Calculated properties

| Compound | Symmetry | Case | Functional | Result |
|---|---|---|---|---|
| ScAlN2 | C2/m | neutral N vacancy (next to 2 Al and 4 Sc), 24-atom cell, from the pure elements | PET-OMAD-S (machine-learned potential) | formation energy 3.80 eV |
| SrCa3F8 | Pm-3m | O substituting for F, 12.5% O | r2SCAN | net spin moment of the cell 1 μB |
| Cd2SiGeAs4 | I-4 | - | PBEsol | volume 24.3 Å³ per atom |
| MoSeS | P-3m1, trigonal | W at the Mo position (next to 6 S), 1 in 12 | PBE+D3(BJ) | lattice constant a 3.211 Å; lattice constant c 24.82 Å; mean distance from the doped site to its 6 nearest neighbours 2.412 Å; change in volume per atom 0.060 % |